{"compound": "tetragonal V2Rh3O10", "space_group": "P-421m", "system": "double counting: following, bands: pbesol, kelvin: 600", "method": "PBEsol+DMFT at 600 K", "remark": "with its metals' d counts shifted unequally", "quasiparticle weight by DMFT": 0.72}